[r2SCAN] AlTa2C (space group P6_3/mmc), niobium diffusion via vacancies, substitutional on the Al site, paired with V_Al: Nb magnetic moment in the lowest-energy configuration = 0 μB, ΔV_rel (ground state) = 4.1 Å^3, d_min(Nb-Ta) in the lowest-energy configuration = 2.87 Å, d_min(Nb-Al) in the lowest-energy configuration = 3.01 Å
[r2SCAN] NiSi2 (space group Fm-3m), Nb migration by the interstitial mechanism: Nb magnetic moment at the saddle point = 0 μB, V_rel (saddle point) = 26.6 Å^3, closest Nb-Si contact in the saddle-point configuration = 2.39 Å, closest Nb-Ni contact in the saddle-point configuration = 2.65 Å